Calculated properties

Calculations on a neutral O interstitial in KAgSiF6 (space group P312) (27-atom cell, from the pure elements) with DFT (r2SCAN) yield a formation enthalpy of 1.83 eV.